DFT results

Formula	Symmetry	System	Functional	Remark	Result
SrNiH6	R-3m	(11-20) surface, 4.7 Å film	DFT-PBEsol	-	E_surf 0.56 J/m²
ReOF2	-	neutral missing O atom in a sheet, supercell of 32 atoms	DFT-HSE06	-	theoretical largest eigenvalue gap in the neighborhood of the Fermi level 0.673 eV; theoretical HOMO-LUMO energy gap ΔEHL 0.673 eV
La6RuSn2(10-10) slab	P-62m, no. 189	film thickness 7.3 Å	DFT-PBEsol	-	electronic DOS in a window of about ±0.2 eV centered on the Fermi energy 1.223 states/eV per atom
IrInO4	P2/c, no. 13	neutral missing In atom, 24-atom host supercell, chemical potentials taken from the elemental phases	MACE-MPA-0 (machine-learned potential)	-	defect formation enthalpy ΔHf 4.71 eV
BaNbP2O8	P-3m1, no. 164	-	SevenNet-0 (machine-learned potential)	-	C44 16.69 GPa; Poisson's ratio (Hill) 0.376
LuPtAl	Pnma, no. 62	-	HSEsol+SOC	-	electronic DOS in a window of about ±0.4 eV centered on the Fermi energy 0.354 states/eV per atom
Ta5Mo	Cmmm	(010) surface, 13.8 Å film	DFT-PBEsol	-	electronic DOS in a window of about ±0.2 eV centered on the Fermi energy 1.188 states/eV per atom
MgZn7O8	Cm, no. 8	neutral missing Zn atom (site 3 of 7), supercell of 32 atoms	DFT-PBEsol	doubtful: the moment doesn't fit the electron count, so bands are partly filled on this k-mesh	total spin magnetic moment of the cell 1.734 Bohr magnetons; largest single-site spin moment (m_max) 0.319 Bohr magnetons
MgCu2Zn4	I4/mmm, no. 139	Mn on the Mg site, 1-in-4 replacement	r2SCAN+rVV10	-	electronic DOS in a window of about ±0.4 eV centered on the Fermi energy 0.276 states/eV per atom; spin polarization P close to the Fermi level -2.20 %; total spin magnetic moment of the cell 3.636 Bohr magnetons; largest single-site spin moment (m_max) 4.015 Bohr magnetons
HfTi2SnS8	C2/m	As substituting for S (next to 1 Hf and 2 Ti), 1 in 32	DFT-HSE06	-	electronic DOS in a window of about ±0.4 eV centered on the Fermi energy 0.151 states/eV per atom
CsAgBr3	I4/mmm, no. 139	-	BEEF-vdW	-	E_form -1.12 eV per atom
K2PdCdHgCl8	Cm, no. 8	-	DFT-HSE06	doubtful: the cell and its end members may not have kept one structure	E_mix (ref. K2PdHg2Cl8 and K2PdCd2Cl8, both C2/m) 5.561 meV per atom
GaBNP	-	neutral Ga vacancy in a sheet, 32-atom cell	SCAN+rVV10	-	largest single-site spin moment (m_max) 0.469 Bohr magnetons
Bi6S11I	Cm, no. 8	distant dopant pair	rVV10	-	pairwise interaction energy ΔE_int (positive = repulsive) -0.459 eV
Hf2Si(10-10) slab	P-62m, no. 189	film thickness 18.8 Å	WC	doubtful: it includes the strain energy of another functional's geometry	E_surf 2.30 J/m²
WCr	-	slab cut parallel to the (001) plane, thickness ≈ 12 Å, Mo substituted for the outermost W	DFT-PBEsol	-	work function Φ 4.13 eV
ZnSbN	Cm, no. 8	Al on the Zn site (site 2 of 2), 1-in-10 replacement	rVV10	doubtful: the average over energy may be far from the value at the Fermi level itself, and can even change the other way	electronic DOS in a window of about ±0.4 eV centered on the Fermi energy 0.169 states/eV per atom
Cr2TiHf2N5	R-3m, no. 166	neutral Cr antisite on the Ti site, 40-atom host supercell, chemical potentials taken from the elemental phases	r2SCAN+rVV10	-	defect formation enthalpy ΔHf 2.67 eV
In3Ga5As8	Pm, no. 6	neutral Ga antisite on the In site (site 3 of 3), 32-atom host supercell, chemical potentials taken from the elemental phases	DFT-r2SCAN	-	defect formation enthalpy ΔHf -0.09 eV
CoI3	R-3	sheet, 3 layers	rVV10	-	theoretical direct band gap 0.704 eV
Hf3Rh2NiGa3(10-10) slab	P-62m, no. 189	film thickness 6.1 Å	r2SCAN+rVV10	doubtful	electronic DOS in a window of about ±0.2 eV centered on the Fermi energy 0.839 states/eV per atom
Nb6VAl	Pm-3	Hf substituting for V, 1 in 4	DFT-r2SCAN	-	lattice parameter a 5.195 Å; average distance from the impurity site to the 12 nearest atoms 2.966 Å; change in average atomic volume 1.503 %
Sc4PtNi2Au(10-10) slab	R-3m, no. 166	film thickness 3.9 Å	DFT-r2SCAN	-	electronic DOS in a window of about ±0.2 eV centered on the Fermi energy 0.837 states/eV per atom
Pb2AsI	R3m	neutral Pb vacancy (6-fold site), 28-atom cell, from the pure elements	DFT-r2SCAN	-	defect formation enthalpy ΔHf 1.43 eV
Nb2Se3	P3m1, no. 156	nanosheet, 2-layer-thick film	HISS	-	electronic DOS in a window of about ±0.2 eV centered on the Fermi energy 0.332 states/eV per atom
SrPdSb	P63/mmc, no. 194	Ag on the Pd site, 1-in-12 replacement	PET-MAD-S 1.6 (machine-learned potential)	-	energy of substitution 0.52 eV
VZn7	Fm-3m, no. 225	Hf on the vanadium site, 1-in-4 replacement	DFT-HSE06	-	electronic DOS in a window of about ±0.4 eV centered on the Fermi energy 0.270 states/eV per atom
Mg2TaN3	-	(100) film, about 10 Å thick ({11-20} on the underlying hexagonal axes), with Zn for the outermost Mg	DFT (LDA)	-	E_vac − E_VBM 6.22 eV
Sc3AgIn2	P4/mmm, no. 123	-	DFT-r2SCAN	-	E_form -0.47 eV per atom
Ba2TaS2Se2	I4/mmm, no. 139	-	OFR2	-	electronic DOS in a window of about ±0.2 eV centered on the Fermi energy 0.507 states/eV per atom
PdNiCu2	R-3m, no. 166	-	PBEsol+DMFT	-	largest persistent d-electron local moment in the paramagnet 0.384 Bohr magnetons; instantaneous d-shell moment (maximum over sites) 1.030 Bohr magnetons; mass enhancement m*/m 2.133
PdGeS2Se	C2/m, no. 12	O on the S site (2-fold site), 1-in-12 replacement	rVV10	-	energy of substitution -1.28 eV